DFT results

compound & space group & system & functional & remark & result \\
\hline
Cu2MnTe3 & Pmmn & (001)-oriented surface, slab: large & DFT (r2SCAN) & - & adsorption energy of F by r2SCAN 0.35 eV \\
As4BeGe2Zn & I-42m & - & DFT (r2SCAN) & - & bulk modulus 74 GPa \\
Tm13In2 & P-1 & - & DFT (r2SCAN) & 4f moments left out; the magnetic order is undecided & net magnetic moment 0.00 μB per atom \\
C3Sc4 & I-43d & - & DFT (r2SCAN) & - & formation energy -0.64 eV per atom \\
tristrontium dinitride & Ia-3 & - & hybrid DFT (HSE06) & - & theoretical least direct gap 1.22 eV; theoretical band gap with spin-orbit coupling 1.19 eV \\
InNOZn & P3m1 & - & r2SCAN+rVV10 & - & theoretical least direct gap 0.25 eV \\
Ca4Ni4Ge3 & Cmcm & (010) surface, no spin & DFT (r2SCAN) & - & surface energy 0.88 J/m² \\
aluminum orthotantalate & C2/m & - & DFT (r2SCAN) & - & electron self-trapping energy 0.39 eV; depth of the self-trapped electron's level 1.32 eV \\
Cd4MgTe5 & I-4m2 & - & the study of doping limits (r2SCAN, against HSE06's band edges) & - & n-type doping limit below the conduction-band bottom -0.29 eV; p-type doping limit above the valence-band top -0.04 eV \\
BaPb3Te4 & Cmmm & neutral vacancy on the Pb sublattice (V_Pb), Pb-rich conditions & r2SCAN+rVV10 & - & formation energy 2.32 eV \\
Cd3Li2O4 & R-3m & - & DFT (r2SCAN) & - & volume 11.4 Å³ per atom \\
W15Mo16Mn & F-43m & - & DFT (r2SCAN) & - & volume 15.7 Å³ per atom \\